Compound  Symmetry  Method  Electron effective mass m* [mₑ]
Rb₂GeBr₄  I4/mmm  r²SCAN+rVV10  0.24
Rb₃KBi₂O₅  Cm  DFT (r2SCAN)  1.40
RaLuFe₄O₇  P1  r²SCAN+U  32.00
hydrogen silsesquioxane  R-3  r²SCAN+rVV10  1.40
K3Pb2USe6  C2/m  r²SCAN+rVV10  14.00
SrTb₂O₄  Pnma  DFT (r2SCAN)  0.80
C₁₆H₁₇IO₃  P-1  r²SCAN+rVV10  6.10
MnBrF  P21/m  r²SCAN+U+rVV10  0.42
NaCrAs2O7  C2  r²SCAN+U  2.10
MnRh₂Te₄  Fd-3m  r²SCAN+rVV10  0.54
RaCr(AsO4)2  C2/m  r²SCAN+U  3.60
Rb₂CaYbBi₂  P-4m2  r²SCAN+rVV10  0.42
C₃H₄N₃ORbS₃  P-1  r²SCAN+rVV10  2.30
C₉H₁₈O₅  P2₁  r²SCAN+rVV10  1.80
Ba2CuZnO4  P4/mmm  DFT (r2SCAN)  0.94
Eu₃BiV₄O₁₆  C222  DFT (r2SCAN)  32.00